* diamond-cubic Ge (Fd-3m), V_{Ge}-C_{Ge}, at the measured lattice, charge -2, spin 1, about Cs symmetry, nucleus: Ge with 4 Ge at 2.44 to 2.48 Å, 3.55 Å from the atom with the most spin: PBEsol on HSE06 geometries (remark: the isotropic part lacks core polarization) isotropic ⁷³Ge hyperfine coupling a -4.29 MHz, axial ⁷³Ge hyperfine coupling b (A∥ = a + 2b) -0.94 MHz